## one HF molecule on free-standing monolayer h-BN with a 16-atom hole (four rings, fused as in pyrene) whose 10 rim atoms each carry one H, the relaxed defect's two sides differ, and one is called the upper
HSE06-D3(BJ) on r²SCAN+rVV10 geometries results
remark: r2SCAN+rVV10 missed its lab check on the few such cases measured
adsorption energy (in its physisorption well on the way out below, negative if bound): -0.250 eV
adsorption energy (in its physisorption well on the upper side on the way in, negative if bound): -0.214 eV

## N/Rh(211) (stepped surface), N areal density 1.4 nm⁻², minimum-energy site
RPBE on rescaled rev-vdW-DF2 geometries results
remark: the same calculation in rev-vdW-DF2 missed its lab check on pure metals
binding energy of N to the surface with respect to gaseous NH3 minus 3/2 H2 (negative when exothermic): 0.43 eV

## bare InAs(111)B surface in its (2×2) phase, reaction GaCH3(g) → GaCH3* (adsorption of a growth species), A = 1.92 nm² per surface cell
ωB97M-V//r²SCAN+rVV10 results
remark: not checked against measurements; includes a rearrangement of the surface
energy change on adsorption ΔE: -1.76 eV

## one HF molecule on free-standing graphene with a four-atom hole (one C and its three neighbours)
rev-vdW-DF2 on r²SCAN+rVV10 geometries results
remark: r2SCAN+rVV10 missed its lab check on the few such cases measured
E(physisorbed system) − E(clean surface) − E(free adsorbate): -0.177 eV

## clean GaAs (110), reaction InCH3(g) → InCH3* (adsorption of a growth species), A = 1.35 nm² per surface cell
HSE06-D3(BJ)//r²SCAN+rVV10 results
remark: not checked against measurements
energy change on adsorption ΔE: -2.01 eV